First-principles data

According to DFT-r2SCAN, BaCaSi (space group P4/nmm) has an electron effective mass of 0.18 m_e.
According to DFT-r2SCAN, Ca2Cu2US5 (space group C2/m) has a Nv at 300 K of 2.8e+20 cm⁻³, a ΔE to next VB (same spin) of 0.07 eV and an energy separation between the spin-up and spin-down valence-band maxima of 0.42 eV.